* Bi3SbTe6 in R-3m, interstitial K, an ordered alloy: HSE06 nearest-neighbor K-Te distance (charge state +1) 3.15 Å